Computed values

gas-phase dissociation HfCl3(SMe)⁺ → HfCl2(SMe)⁺ (rearranged) + Cl / ωB97M-V//ωB97X-D3(BJ) (remark: not checked against measurements) / dissociation energy at 0 K 3.26 eV
the gas-phase dissociation SiMe2(CF3)⁺ → SiMe(CF3) + CH3⁺ / ωB97M-V//ωB97X-D3(BJ) (remark: not checked against measurements) / dissociation energy at 0 K 5.21 eV
gas-phase dissociation Si(O)HMe⁻ → SiHMe⁻ + O / ωB97M-V//ωB97X-D3(BJ) (remark: not checked against measurements) / dissociation energy at 0 K 6.24 eV
the gas-phase dissociation NtBu⁺ (rearranged) → (CH3)2CN + CH3⁺, parent molecule: tert-butylnitrene / ωB97M-V//ωB97X-D3(BJ) (remark: not checked against measurements) / dissociation energy at 0 K 4.49 eV
V(OH)4⁺ → V(OH)3⁺ + OH (gas phase) / ωB97M-V//ωB97X-D3(BJ) (remark: not checked against measurements) / dissociation energy at 0 K 3.37 eV
gas-phase dissociation SnH3(NiPr2)⁺ → SnH3 + NiPr2⁺ (rearranged) / ωB97M-V//ωB97X-D3(BJ) (remark: not checked against measurements) / dissociation energy at 0 K 0.46 eV
Sb⁻ + S dissociation channel of gas-phase SbS⁻ / ωB97M-V//ωB97X-D3(BJ) (remark: not checked against measurements) / dissociation energy at 0 K 4.30 eV
gas-phase dissociation BF3(py)⁻ → BF2(py) + F⁻, py: pyridine / ωB97M-V//ωB97X-D3(BJ) (remark: not checked against measurements) / dissociation energy at 0 K 3.35 eV